Simulation summary

## α-cristobalite SiO2(101) with 4.9 NH2 per nm², etch step (*O)2SiF2 + HF(g) → (*O)SiF3 + *OH (HF breaking the Si-O back bond; once the site has reacted with 1 HF), 1.63 nm² cell
r²SCAN+rVV10 results
remark: the surface is metastable, as it has a lower form
zero-point correction to the activation barrier (from the adsorbed state): -0.07 eV
zero-point correction to the transition-state energy (relative to the separated reactants): 0.01 eV
zero-point correction to the adsorption energy before reaction: 0.08 eV
zero-point correction to the reaction energy (from the separated reactants to the product): 0.10 eV